Computed values

Task: estimate the PBE0-D3(BJ)/SMD//B3LYP-D4 with 12 explicit outer waters result for the aqueous equilibrium [Cu(C3H4N2)2(H2O)3]²⁺ + C3H4N2 ⇌ [Cu(C3H4N2)3(H2O)2]²⁺ + H2O (ligand, in any protonation state: imidazole) (remark: the same calculation in ωB97M-V/SMD missed its lab check; the method's mean absolute error on like measurements is 3.3 log units).
Answer: log K for binding at 25 °C 4.8

Q: What does ωB97M-V/C-PCM//B3LYP-D4 with no outer waters give for the aqueous equilibrium [Au(C3H4N2)(H2O)3]³⁺ + C3H4N2 ⇌ [Au(C3H4N2)2(H2O)2]³⁺ + H2O (ligand, in any protonation state: imidazole) (remark: the same calculation in ωB97M-V/SMD missed its lab check)?
A: The log K for binding at 25 °C is 25.5.

Q: What does ωB97M-V/SMD//B3LYP-D4 with no outer waters give for [Co(C₅H₇O₂)(H₂O)₄]⁺(aq) + C₅H₇O₂⁻(aq) ⇌ [Co(C₅H₇O₂)₂(H₂O)₂](aq) + 2 H₂O (ligand, in any protonation state: acetylacetonate) (remark: this method missed its lab check; the method's mean absolute error on like measurements is 9.3 log units)?
A: The log K for binding at 25 °C is 12.6 and the standard free energy of reaction (ΔG°_r, 25 °C) is -71.9 kJ/mol.

Task: estimate the ωB97M-V/SMD//B3LYP-D4 with no outer waters result for the aqueous equilibrium [Ce(H2O)8]³⁺ + NO2⁻ ⇌ [Ce(NO2)(H2O)7]²⁺ + H2O (ligand, in any protonation state: nitrite) (remark: this method missed its lab check; the method's mean absolute error on like measurements is 9.3 log units).
Answer: log K for binding at 25 °C 6.2 and standard free energy of reaction (ΔG°_r, 25 °C) -35.5 kJ/mol